First-principles data

Compound	Space group	System	Theory	Result
Ag1 Au10 Zn1	C2/m	-	r2SCAN+D3(BJ)	volume 16.9 Å³ per atom
Cd1 N1 Y3	Pmmm	-	r2SCAN+SOC	E_form -0.89 eV per atom
Ac1 Al1 F6	R3̄m	at 8 GPa	r2SCAN meta-GGA	computed bandgap 9.02 eV
MgRuCuSn	F-43m	-	HSE03	C44 81.87 GPa; Poisson's ratio (Voigt–Reuss–Hill average) 0.370